(112) Ti$_{2}$MnNiGe$_{2}$ surface [Pmn2$_{1}$]
functional: r2SCAN+rVV10
surface energy γ: 2.0 J/m2

1T-TiSe2 [P-3m1], orbitals: Se Ti
functional: r2SCAN+rVV10
Se s-orbital weight at E$_{F}$ in the free-standing layer: 1 %
monolayer Se(p) PDOS fraction at E$_{F}$: 23 %
Ti s-orbital weight at E$_{F}$ in the free-standing layer: 1 %
Ti d contribution to the monolayer DOS at the Fermi level: 73 %

(100) Zr$_{3}$O surface [Cmc2$_{1}$]
functional: GGA-PBEsol
surface energy γ: 1.9 J/m2

Cu$_{4}$OI$_{2}$ [C2/m]
functional: r2SCAN+rVV10
total magnetic moment per atom: 0.0 μB per atom

Sc$_{2}$WCoOs$_{4}$B$_{2}$ [P2/m]
functional: r²SCAN
V/N: 13 Å³/atom

CdSn$_{2}$ [R$\bar{3}$m]
functional: r2SCAN+rVV10
ΔE$_{f}$: 0.2 eV per atom

LaRhSb [Pnma]
functional: r²SCAN
ΔE$_{f}$: -1.1 eV per atom

Bi$_{2}$SbSe$_{5}$ [P$\bar{3}$m1]
functional: r2SCAN+rVV10
V/N: 28 Å³/atom

AlBO3 [C2/c]
functional: r²SCAN
total magnetic moment per atom: 0.0 μB per atom

(001) ZrSe$_{2}$S surface [P2$_{1}$/m]
functional: r2SCAN+rVV10
ionization energy: 5.5 eV

Cu4(SO4)Te [P-1]
functional: r2SCAN+rVV10
ρ: 6.16 g/cm³
formation energy ΔE$_{cp}$ relative to the most competing phases: 55 meV/atom
cohesive energy per atom: 4.07 eV per atom
density of states at the Fermi level: 0.07 per eV per atom

Cu$_{2}$TcO$_{3}$ [P6$_{3}$/mcm]
functional: r2SCAN+U
ΔE$_{f}$: -1.1 eV per atom